With RPBE on r2SCAN+rVV10 geometries, we obtain for single Sr atom on freestanding monolayer 1H-WS2 with one W and its six coordinating S atoms removed (remark: the same calculation in r2SCAN+rVV10 missed its lab check; the empty opening is metastable) a binding energy at the most stable site, relative to the free atom (positive = bound) of 4.73 eV, an energy of the transition state for crossing the sheet, with the free atom as zero of -3.78 eV, an energy at the most stable site relative to an adatom on the pristine sheet of -4.50 eV and a ΔETS for passing through the sheet (ref. adatom on pristine sheet) of -3.55 eV.

With PBEsol on HSE06 geometries, we obtain for F_O-N_O in HfSiO4 (hafnium orthosilicate) [I41/amd, tetragonal] (charge -1, spin 1/2, about Cs symmetry, nucleus: Si with 1 N at 1.63 Å, 2 O at 1.65 Å and 1 Si at 2.64 Å, with the most spin) (remark: this charge is never the stable one; the isotropic part lacks core polarization) a ²⁹Si isotropic hyperfine coupling constant of -503 MHz and a ²⁹Si anisotropic hyperfine parameter b (with A∥ = a + 2b) of -42.0 MHz.

With HSE06 hybrid DFT, we obtain for Zr on Y's site next to a vacancy of O in cubic Y2O3 [Ia-3] (in its lowest form at each charge) (remark: the spin is unsure; the supercell may bias an open shell's anisotropy; a doubtful electronic state; not checked against measurements) an ε(0/-1) − E_VBM at ΔV/V = -1.5% (hydrostatic) of 5.356 eV, an ε(0/-1) − E_VBM at ΔV/V = +1.5% (hydrostatic) of 5.256 eV, a thermodynamic transition level 0/-1 above the valence band edge for -2% biaxial strain on (001), in the most stable defect orientation of 5.340 eV, a thermodynamic transition level 0/-1 above the valence band edge for +2% biaxial strain on (001), in the most stable defect orientation of 5.178 eV, a defect level E(0/-1) − Ev in the most stable orientation, uniaxially stressed along [110] to -1% strain of 5.304 eV and a defect level E(0/-1) − Ev in the most stable orientation, uniaxially stressed along [110] to +1% strain of 5.275 eV.

With HSE06 hybrid DFT, we obtain for Ca_Al-F_O in α-aluminium oxide (charge -1, spin 1/2, about C1 symmetry, nucleus: Ca with 5 O at 2.08 to 2.36 Å and 1 F at 2.09 Å, part of the defect, 3.23 Å from the atom with the most spin) (remark: this charge is never the stable one) a calcium-43 NQCC of -5.54 MHz, an electric field gradient asymmetry parameter of 0.67, a local spin population from Voronoi analysis of 0.117 electrons, a s contribution to the site's PAW-sphere spin magnetisation of 0.024 electrons, an atomic p spin population ρp (PAW sphere) of 0.006 electrons and an atomic d spin population ρd (PAW sphere) of 0.046 electrons.

With CCSD(T)//ωB97X-D3(BJ), we obtain for the gas-phase dissociative electron attachment e⁻ + Ga(SMe)3 → Ga(SMe)2⁻ + SMe (remark: not checked against measurements) a minimum energy thermochemically required for the reaction at 0 K of 1.13 eV.

Calculations on the reaction O-AlMeCl* + H2O → O-AlCl(OH)* + CH4 (co-reactant's ligand exchange; following O-H* + AlMe2Cl → O-AlMeCl* + CH4; the grafted Al is bonded to two O and one OH of the surface) on monoclinic HfO2(001) hydroxylated to 7.6 bridging OH/nm² (calculated in a cell of 1.06 square nanometers) with rev-vdW-DF2//r2SCAN+rVV10 (remark: r2SCAN+rVV10 missed its lab check on barriers; the barrier may be largely the molecule's release from another site) yield an energy barrier relative to the adsorbed reactants of 1.05 eV, an ETS relative to the separated reactants of 0.06 eV and a transition-state energy relative to the adsorbed products of 1.78 eV.

With rev-vdW-DF2, we obtain for the band of the N-H stretch of hydrogen-bonded NH bonded to two Si (2 modes per cell) at the reacting site before the step O-H* + HfCl4 → O-HfCl3* + HCl on β-Si3N4(0001) with 6.0 OH/nm² and 6.0 NH/nm² (cell covering 1.5 square nanometres) (remark: not checked against measurements) an infrared intensity I⊥ (per cell, field perpendicular to the surface plane) of 20 km/mol.

Calculations on the F_O defect in a-In-Ga-Zn-O with a cation ratio of In:Ga:Zn = 2:1:1 (O site, d(Ga–O) = 1.83, 1.84 Å and d(Zn–O) = 2.03 Å in the defect-free cell) with DD-PBE0 (remark: a learned potential made the glass; not checked against measurements; one site in one model) yield a Fermi level, counted upwards from the conduction band minimum, at which the ion takes two electrons and parts into a neutral O vacancy and a distant ion (charge +1) of 0.20 eV.

Calculations on hydrolysis of the Si–N bond in the silicon nitride cluster model SiF3-NHSiF3 by water in aqueous solution (in neat water with 3 additional explicit waters, associative route) with r2SCAN-D4/SMD//B3LYP-D4 (remark: this method missed its lab check; the change with temperature is unreliable; ωB97M-V's Si-N barriers are far below those from measured etch rates) yield a log10 of the per-bond transition state theory rate in s⁻¹ at 80 °C in pure H2O of 8.5 and a log10 of the per-bond transition state theory rate in s⁻¹ at 160 °C in pure H2O of 8.1.

With r2SCAN-D4/SMD//B3LYP-D4, we obtain for the reaction of Hf(OH)3–OHf(OH)3 (model compound for HfO2) with HF and the H3O⁺ ion that cleaves the Hf–O linkage in water (3 extra explicit H2O, [preassociated etchant] = 1 M, via initial coordination of the entering group to the metal) (remark: this method missed its lab check; the change with temperature is unreliable; the metal has fewer neighbors than in many solids, so may react far more easily than its film; the metal may hold too few waters; ωB97M-V's barriers on metals are below measured ones; forms with a further bridge, which can be much lower, were left out) a log10 of the Eyring rate constant per bond (s⁻¹) at 80 °C and 1 M preassociated etchant of 5.5.

With r2SCAN+rVV10 with HSE06 band edges, we obtain for the point defect Mn_i in Al4Sb3As [P-43m, cubic] (atomically ordered alloy, growth limit most favourable to defect formation, manganese chemical potential of -0.45 eV measured from the element) (remark: a lower state may be missing; the defect may not keep this charge in a larger cell; an unsure finite-size correction; not checked against measurements) a defect formation energy of the +3 charge state for EF at the valence band edge of 1.13 eV.

Calculations on the exchange reaction SnH3Cl(g) + BH3(g) → SnH4(g) + BH2Cl(g) with PBE0-D3(BJ)//ωB97X-D3(BJ) (remark: not checked against measurements) yield a ΔrH(298 K) of -19.1 kJ/mol.